Relaxed structures from a DFT study of Au on Al's site at the Al core of the 90° Shockley partial in AlSb (F-43m)

They can include metastable forms and reference structures, such as a clean host or a free molecule. Learned potentials proposed many of the starting structures, and made any amorphous part.

The defect in the dipole's cell (Al287AuSb288, charge +2), relaxed in r2SCAN:
576
Lattice="21.3824 -21.4636 0.0156 23.9224 21.4636 -0.0279 0 0 17.4789" pbc="T T T"
Al 24.768 -17.432 0.009
Sb 17.073 -14.751 0.009
Al 19.601 -13.856 0.011
Sb 11.957 -11.19 0.022
Sb 19.564 -11.177 0.011
Al 22.089 -10.283 0.007
Sb 22.124 -7.604 0.01
Sb 29.622 -7.607 0.001
Al 9.4 -6.675 0.016
Al 17.093 -6.707 0.002
Al 24.646 -6.702 0.005
Al 32.132 -6.74 0.023
Sb 32.192 -4.066 0.021
Sb 9.345 -3.974 0.019
Sb 24.772 -4.022 0.004
Al 4.204 -3.129 0.011
Al 19.775 -3.135 0.004
Al 27.299 -3.113 -0.004
Sb 3.887 -0.449 0.039
Sb 22.999 3.117 -0.006
Sb 38.592 3.085 0.008
Sb 8.357 3.175 0.003
Al 18 4.022 -0.01
Al 25.542 4.034 -0.004
Al 41.117 4.035 -0.015
Al 10.786 4.178 0
Sb 33.321 6.642 0.033
Sb 18.164 6.696 0.003
Sb 25.677 6.71 -0.001
Al 20.673 7.593 -0.003
Al 28.217 7.598 0.004
Al 35.867 7.564 0
Al 13.241 7.659 -0.005
Sb 13.22 10.299 -0.007
Sb 20.719 10.268 0.003
Sb 28.268 10.282 -0.001
Al 15.732 11.143 0.032
Al 23.226 11.177 -0.006
Al 30.804 11.173 0.013
Sb 23.197 13.858 -0.011
Sb 30.794 13.868 -0.004
Al 18.194 14.681 -0.011
Al 25.71 14.756 -0.013
Al 20.557 18.315 -0.023
Al 8.924 0.551 0.105
Al 33.296 3.939 0.087
Sb 15.699 13.798 0.075
Al 34.715 -3.274 0.213
Au 15.045 0.672 0.293
Sb 35.249 -0.665 0.732
Al 13.024 0.812 1.778
Sb 37.897 -0.664 1.925
Al 13.258 -6.668 2.147
Sb 13.325 -3.973 2.085
Sb 31.332 -0.498 2.127
Al 26.443 0.462 2.105
Al 42.823 0.476 2.131
Al 9.475 7.671 2.146
Sb 23.977 21.004 2.13
Sb 18.501 -18.324 2.184
Al 21.014 -17.423 2.186
Sb 20.879 -14.752 2.188
Sb 28.374 -14.705 2.172
Al 15.754 -13.898 2.195
Al 23.389 -13.855 2.186
Sb 15.749 -11.196 2.192
Sb 23.345 -11.182 2.187
Sb 30.83 -11.149 2.176
Al 10.687 -10.264 2.211
Al 18.29 -10.29 2.197
Al 25.851 -10.274 2.187
Al 33.349 -10.33 2.191
Sb 33.337 -7.688 2.19
Sb 10.702 -7.551 2.204
Sb 18.329 -7.601 2.205
Sb 25.879 -7.603 2.187
Al 20.872 -6.71 2.195
Al 28.389 -6.715 2.181
Sb 5.526 -3.994 2.202
Sb 20.998 -4.029 2.2
Sb 28.487 -4.04 2.179
Al 38.263 -3.304 2.187
Al 15.945 -3.178 2.188
Al 30.997 -3.172 2.2
Al 23.542 -3.118 2.184
Al 8.056 -3.046 2.232
Sb 23.875 -0.45 2.162
Al 18.858 0.434 2.154
Al 5.171 0.472 2.216
Sb 4.629 3.117 2.174
Sb 19.222 3.099 2.166
Sb 26.815 3.124 2.167
Sb 11.953 3.241 2.171
Al 37.182 3.887 2.19
Al 21.752 4.01 2.17
Al 29.399 3.993 2.177
Al 7.073 4.104 2.162
Al 14.387 4.238 2.196
Sb 37.133 6.605 2.176
Sb 21.904 6.687 2.18
Sb 29.493 6.681 2.181
Sb 14.457 6.863 2.213
Al 32.051 7.548 2.227
Al 16.981 7.628 2.194
Al 24.422 7.604 2.181
Sb 16.985 10.28 2.209
Sb 24.48 10.285 2.181
Sb 32.084 10.255 2.197
Al 19.482 11.169 2.188
Al 27.003 11.187 2.181
Sb 19.441 13.836 2.187
Sb 26.99 13.873 2.175
Al 21.933 14.744 2.174
Al 29.517 14.78 2.182
Sb 21.817 17.418 2.16
Al 24.307 18.329 2.153
Al 35.835 -6.847 2.302
Sb 16.319 -0.548 2.289
Sb 34.532 3.033 2.321
Sb 35.796 -4.198 2.427
Sb 7.803 -0.354 2.354
Al 33.783 0.456 2.655
Sb 12.808 -0.44 4.146
Al 38.916 0.455 4.223
Al 12.159 -3.048 4.306
Sb 3.813 -0.462 4.323
Sb 27.567 -0.455 4.328
Sb 41.508 -0.462 4.252
Al 1.277 0.462 4.325
Al 30.077 0.462 4.254
Sb 15.553 3.11 4.321
Al 25.548 4.024 4.348
Al 41.113 4.026 4.334
Al 10.72 4.181 4.35
Sb 10.72 6.823 4.321
Sb 25.576 17.419 4.34
Al 20.557 18.334 4.336
Sb 22.265 -18.338 4.37
Al 24.758 -17.428 4.373
Sb 17.07 -14.761 4.373
Sb 24.633 -14.76 4.371
Al 19.6 -13.865 4.372
Al 27.124 -13.85 4.37
Sb 11.958 -11.206 4.387
Sb 19.567 -11.187 4.375
Sb 27.076 -11.188 4.37
Al 14.487 -10.261 4.375
Al 22.091 -10.29 4.372
Al 29.575 -10.305 4.364
Sb 29.571 -7.656 4.369
Sb 14.511 -7.555 4.365
Sb 22.127 -7.613 4.373
Al 32.092 -6.878 4.375
Al 17.075 -6.697 4.4
Al 24.646 -6.704 4.37
Al 9.45 -6.573 4.391
Sb 32.086 -4.247 4.362
Sb 39.492 -4.099 4.399
Sb 17.167 -4.012 4.423
Sb 24.767 -4.029 4.365
Sb 9.483 -3.834 4.394
Al 4.159 -3.136 4.367
Al 19.743 -3.122 4.381
Al 27.288 -3.127 4.36
Sb 20.036 -0.449 4.395
Al 22.628 0.451 4.358
Sb 23 3.115 4.351
Sb 30.651 3.091 4.388
Sb 38.568 3.111 4.354
Sb 8.245 3.27 4.369
Al 18.053 4.011 4.369
Sb 33.316 6.629 4.439
Sb 18.168 6.684 4.377
Sb 25.686 6.706 4.358
Al 35.868 7.546 4.371
Al 20.675 7.582 4.368
Al 28.226 7.602 4.36
Al 13.214 7.691 4.391
Sb 13.208 10.329 4.384
Sb 20.715 10.255 4.367
Sb 28.284 10.294 4.361
Al 15.736 11.122 4.402
Al 23.218 11.168 4.366
Al 30.822 11.204 4.372
Sb 15.718 13.768 4.445
Sb 23.185 13.845 4.359
Sb 30.838 13.913 4.361
Al 18.193 14.697 4.381
Al 25.693 14.742 4.354
Al 15.292 0.423 4.529
Al 33.282 3.925 4.506
Al 34.509 -3.298 4.604
Al 8.844 0.685 4.681
Sb 34.001 -0.679 5.142
Al 11.159 0.693 5.858
Sb 31.34 -0.664 6.305
Al 42.78 0.458 6.446
Sb 5.465 -4.048 6.545
Al 30.95 -3.293 6.534
Al 7.972 -3.087 6.544
Sb 23.87 -0.45 6.541
Sb 37.913 -0.509 6.464
Al 26.41 0.478 6.527
Sb 26.791 3.137 6.545
Sb 11.922 3.193 6.474
Al 21.787 4.011 6.546
Al 29.36 4.024 6.545
Al 14.418 4.06 6.515
Sb 14.441 6.723 6.537
Al 24.433 7.594 6.546
Al 9.469 7.664 6.511
Sb 24.476 10.272 6.548
Al 26.998 11.164 6.546
Sb 26.966 13.844 6.538
Al 21.926 14.742 6.541
Al 29.488 14.738 6.536
Sb 21.809 17.421 6.526
Al 24.298 18.331 6.521
Sb 23.958 21.007 6.471
Sb 18.467 -18.338 6.551
Al 20.986 -17.435 6.553
Sb 20.863 -14.762 6.56
Sb 28.36 -14.701 6.571
Al 15.8 -13.854 6.563
Al 23.375 -13.865 6.556
Sb 15.772 -11.166 6.557
Sb 23.333 -11.192 6.56
Sb 30.827 -11.149 6.55
Al 10.692 -10.265 6.57
Al 18.312 -10.288 6.565
Al 25.838 -10.287 6.554
Al 33.337 -10.3 6.582
Sb 33.332 -7.655 6.587
Sb 10.708 -7.551 6.566
Sb 18.351 -7.61 6.568
Sb 25.859 -7.62 6.557
Al 28.37 -6.752 6.558
Al 35.844 -6.839 6.638
Al 20.886 -6.708 6.558
Al 13.256 -6.629 6.564
Sb 28.437 -4.089 6.554
Sb 21.011 -4.029 6.553
Sb 13.313 -3.917 6.573
Al 38.229 -3.189 6.561
Al 15.926 -3.061 6.622
Al 23.552 -3.119 6.551
Sb 7.364 -0.462 6.582
Al 18.835 0.446 6.633
Al 4.884 0.454 6.566
Sb 4.595 3.127 6.55
Sb 19.266 3.104 6.555
Al 37.281 4.008 6.577
Al 7.049 4.108 6.561
Sb 21.915 6.689 6.551
Sb 29.48 6.704 6.554
Sb 37.193 6.691 6.554
Al 16.949 7.59 6.561
Al 32.033 7.579 6.593
Sb 16.969 10.249 6.584
Sb 32.08 10.277 6.563
Al 19.473 11.137 6.553
Sb 19.444 13.801 6.551
Sb 35.811 -4.188 6.715
Sb 34.739 3.084 6.696
Sb 16.246 -0.393 6.844
Al 35.478 0.501 7.016
Sb 11.129 -0.437 8.345
Al 11.793 -3.046 8.647
Sb 27.737 -0.449 8.647
Al 39.166 0.443 8.599
Al 30.335 0.459 8.605
Al 10.735 4.156 8.63
Sb 22.242 -18.343 8.743
Al 24.732 -17.425 8.737
Sb 24.63 -14.753 8.745
Al 27.112 -13.807 8.738
Sb 27.088 -11.147 8.744
Al 14.495 -10.274 8.746
Al 22.091 -10.284 8.746
Al 29.597 -10.269 8.737
Sb 14.536 -7.575 8.73
Sb 22.127 -7.605 8.747
Sb 29.619 -7.604 8.745
Al 9.37 -6.704 8.747
Al 24.648 -6.7 8.744
Sb 39.484 -4.127 8.72
Sb 9.281 -4.019 8.732
Sb 24.774 -4.019 8.738
Al 4.161 -3.148 8.735
Al 19.787 -3.135 8.749
Al 27.299 -3.11 8.733
Sb 41.678 -0.469 8.68
Al 1.199 0.449 8.735
Al 8.643 0.461 8.696
Al 22.671 0.456 8.732
Sb 8.308 3.137 8.701
Sb 23.013 3.12 8.739
Sb 30.682 3.114 8.705
Sb 38.592 3.082 8.75
Sb 15.638 3.265 8.732
Al 25.552 4.032 8.736
Al 41.117 4.03 8.728
Al 18.134 4.084 8.742
Sb 18.2 6.738 8.746
Sb 25.679 6.707 8.738
Sb 10.712 6.796 8.684
Al 13.225 7.628 8.713
Al 20.703 7.614 8.738
Al 28.216 7.589 8.743
Al 35.868 7.562 8.738
Sb 13.216 10.274 8.724
Sb 20.725 10.28 8.743
Sb 28.261 10.27 8.737
Al 23.229 11.179 8.732
Sb 30.769 13.841 8.729
Sb 23.186 13.854 8.728
Al 18.191 14.676 8.728
Al 25.695 14.743 8.723
Sb 25.574 17.419 8.711
Al 20.557 18.313 8.716
Sb 17.075 -14.756 8.752
Al 19.604 -13.863 8.752
Sb 11.958 -11.192 8.759
Sb 19.568 -11.184 8.753
Al 17.095 -6.708 8.753
Al 32.128 -6.731 8.76
Sb 32.191 -4.058 8.759
Sb 17.22 -4.029 8.755
Sb 3.736 -0.482 8.764
Sb 20.141 -0.471 8.757
Al 33.294 3.939 8.824
Sb 33.321 6.642 8.771
Al 15.724 11.133 8.766
Al 30.795 11.155 8.75
Sb 15.697 13.79 8.812
Al 34.717 -3.272 8.952
Al 15.103 0.68 9.084
Sb 35.254 -0.664 9.473
Al 12.717 0.737 10.122
Sb 37.901 -0.665 10.667
Sb 13.309 -3.875 10.795
Al 26.465 0.465 10.844
Sb 11.966 3.23 10.771
Al 7.052 4.093 10.835
Sb 18.496 -18.329 10.932
Al 21.007 -17.425 10.936
Sb 20.877 -14.755 10.935
Sb 28.363 -14.715 10.907
Al 15.754 -13.9 10.936
Al 23.385 -13.854 10.931
Sb 15.751 -11.198 10.932
Sb 23.345 -11.181 10.93
Sb 30.828 -11.168 10.915
Al 10.695 -10.258 10.946
Al 18.293 -10.296 10.937
Al 25.849 -10.271 10.931
Al 33.342 -10.33 10.911
Sb 33.334 -7.688 10.922
Sb 18.338 -7.609 10.945
Sb 25.878 -7.6 10.928
Sb 10.712 -7.542 10.928
Al 20.879 -6.714 10.934
Al 28.389 -6.713 10.925
Al 13.257 -6.599 10.877
Sb 5.467 -4.042 10.933
Sb 21.014 -4.035 10.938
Sb 28.485 -4.037 10.919
Al 38.264 -3.307 10.927
Al 30.996 -3.168 10.939
Al 15.965 -3.083 10.919
Al 23.554 -3.117 10.923
Sb 7.555 -0.484 10.925
Sb 23.909 -0.451 10.902
Sb 31.327 -0.494 10.863
Al 4.981 0.458 10.924
Al 42.814 0.471 10.894
Sb 4.602 3.12 10.905
Sb 19.28 3.117 10.934
Sb 26.822 3.128 10.911
Al 37.182 3.887 10.931
Al 21.795 4.023 10.93
Al 29.404 3.996 10.919
Al 14.415 4.197 10.879
Sb 37.133 6.605 10.917
Sb 21.919 6.697 10.925
Sb 29.497 6.683 10.922
Sb 14.458 6.829 10.92
Al 9.471 7.647 10.869
Al 16.977 7.628 10.931
Al 24.433 7.605 10.924
Sb 16.98 10.279 10.947
Sb 24.476 10.282 10.921
Sb 32.089 10.259 10.936
Al 19.479 11.167 10.929
Al 26.998 11.173 10.921
Sb 19.436 13.833 10.928
Sb 26.968 13.853 10.913
Al 21.929 14.741 10.917
Al 29.492 14.741 10.916
Sb 21.811 17.414 10.904
Al 24.3 18.325 10.9
Sb 23.964 21 10.917
Al 35.833 -6.85 11.038
Al 7.999 -3.157 10.952
Sb 16.486 -0.452 11.038
Al 19.002 0.448 10.973
Al 32.055 7.551 10.967
Sb 34.53 3.035 11.06
Sb 35.796 -4.2 11.166
Al 33.781 0.457 11.391
Sb 12.546 -0.366 12.725
Al 12.124 -3.029 13.045
Sb 41.503 -0.464 13.012
Al 30.082 0.463 12.997
Al 38.912 0.454 12.97
Al 10.789 4.119 12.969
Sb 10.719 6.773 13.046
Sb 22.274 -18.339 13.12
Al 24.767 -17.427 13.119
Sb 17.07 -14.763 13.115
Sb 24.636 -14.761 13.117
Al 19.599 -13.867 13.116
Al 27.128 -13.856 13.11
Sb 11.96 -11.198 13.126
Sb 19.568 -11.189 13.117
Sb 27.079 -11.193 13.111
Al 22.091 -10.291 13.115
Al 29.58 -10.315 13.103
Al 14.486 -10.246 13.105
Sb 29.572 -7.664 13.108
Sb 22.13 -7.614 13.115
Sb 14.512 -7.532 13.084
Al 32.092 -6.881 13.111
Al 17.078 -6.678 13.124
Al 24.647 -6.703 13.112
Al 9.447 -6.605 13.117
Sb 32.085 -4.248 13.1
Sb 39.491 -4.1 13.141
Sb 17.178 -3.993 13.134
Sb 24.77 -4.028 13.108
Sb 9.475 -3.871 13.105
Al 4.164 -3.149 13.117
Al 19.764 -3.121 13.116
Al 27.291 -3.124 13.102
Sb 3.841 -0.468 13.139
Sb 27.574 -0.452 13.074
Al 1.29 0.462 13.108
Al 22.706 0.453 13.119
Al 8.296 0.693 13.128
Sb 15.526 3.134 13.054
Sb 23.02 3.121 13.114
Sb 30.654 3.094 13.131
Sb 38.566 3.111 13.097
Sb 8.274 3.298 13.072
Al 18.046 4.014 13.109
Al 25.562 4.03 13.1
Al 41.111 4.024 13.08
Sb 18.165 6.689 13.114
Sb 25.692 6.71 13.104
Al 20.675 7.585 13.107
Al 28.23 7.603 13.103
Al 35.869 7.552 13.11
Al 13.205 7.695 13.081
Sb 13.198 10.332 13.101
Sb 20.715 10.257 13.108
Sb 28.285 10.293 13.102
Al 15.731 11.12 13.138
Al 23.219 11.169 13.106
Al 30.822 11.197 13.112
Sb 23.186 13.846 13.101
Sb 30.831 13.904 13.096
Al 18.191 14.695 13.122
Al 25.695 14.741 13.098
Sb 25.578 17.419 13.087
Al 20.556 18.333 13.082
Sb 20.156 -0.461 13.171
Al 15.206 0.449 13.185
Al 33.283 3.928 13.247
Sb 33.317 6.634 13.18
Sb 15.714 13.767 13.183
Al 34.508 -3.299 13.343
Sb 33.999 -0.68 13.879
Sb 31.341 -0.667 15.047
Al 12.097 0.754 15.044
Sb 37.903 -0.511 15.205
Al 42.79 0.462 15.199
Sb 11.933 3.345 15.223
Al 14.436 4.208 15.209
Sb 23.976 21.011 15.244
Sb 18.475 -18.335 15.294
Al 20.996 -17.434 15.3
Sb 20.867 -14.761 15.304
Sb 28.382 -14.707 15.306
Al 15.797 -13.85 15.299
Al 23.378 -13.866 15.303
Sb 15.77 -11.162 15.286
Sb 23.334 -11.192 15.302
Sb 30.838 -11.169 15.285
Al 10.696 -10.258 15.311
Al 18.309 -10.282 15.299
Al 25.84 -10.289 15.294
Al 33.343 -10.305 15.315
Sb 33.332 -7.66 15.323
Sb 18.348 -7.603 15.295
Sb 25.86 -7.622 15.298
Sb 10.715 -7.541 15.305
Al 28.371 -6.753 15.295
Al 20.886 -6.71 15.298
Al 13.265 -6.622 15.289
Sb 28.437 -4.091 15.295
Sb 5.502 -4.025 15.293
Sb 21.014 -4.034 15.296
Sb 13.345 -3.906 15.279
Al 30.951 -3.297 15.274
Al 38.225 -3.19 15.302
Al 8.041 -3.136 15.281
Al 23.556 -3.121 15.295
Al 15.957 -3.021 15.329
Sb 23.902 -0.456 15.309
Al 18.82 0.44 15.312
Al 5.066 0.468 15.317
Al 26.431 0.479 15.282
Sb 4.643 3.126 15.288
Sb 19.231 3.1 15.301
Sb 26.801 3.14 15.294
Al 21.761 4.013 15.291
Al 29.366 4.027 15.29
Al 37.279 4.011 15.317
Al 7.094 4.104 15.326
Sb 21.908 6.69 15.293
Sb 29.484 6.708 15.297
Sb 37.192 6.694 15.293
Sb 14.443 6.839 15.255
Al 9.495 7.641 15.252
Al 16.969 7.623 15.298
Al 24.429 7.598 15.288
Al 32.037 7.584 15.336
Sb 16.979 10.275 15.323
Sb 24.48 10.278 15.289
Sb 32.083 10.283 15.306
Al 19.483 11.151 15.294
Al 27.004 11.174 15.287
Sb 19.451 13.812 15.292
Sb 26.982 13.859 15.28
Al 21.934 14.749 15.284
Al 29.51 14.751 15.28
Sb 21.819 17.427 15.269
Al 24.31 18.335 15.271
Al 35.843 -6.84 15.378
Sb 7.681 -0.447 15.408
Sb 34.738 3.085 15.436
Sb 35.808 -4.19 15.454
Sb 16.219 -0.358 15.498
Al 35.471 0.501 15.756
Sb 11.535 -0.405 17.339
Al 39.158 0.446 17.335
Al 11.906 -3.099 17.413
Sb 27.743 -0.453 17.401
Sb 41.666 -0.469 17.415
Al 30.34 0.456 17.351
Sb 30.686 3.111 17.447
Sb 10.737 6.814 17.447
Sb 22.273 -18.34 17.479
Sb 24.646 -14.758 17.482
Al 27.127 -13.812 17.481
Sb 27.095 -11.151 17.478
Al 14.496 -10.28 17.478
Al 29.604 -10.272 17.469
Sb 14.537 -7.585 17.457
Sb 39.485 -4.123 17.459
Sb 17.212 -4.03 17.475
Sb 20.098 -0.469 17.468
Al 1.296 0.46 17.465
Al 22.64 0.454 17.466
Sb 15.437 3.304 17.451
Sb 25.608 17.437 17.453
